Calculated properties

ruthenium aluminide [#221], S on Al's site near Al on Ru's site
functional: RPBE
remark: not checked against measurements; may not be converged with the cell's size
formation-energy difference from S_Ru: -0.19 eV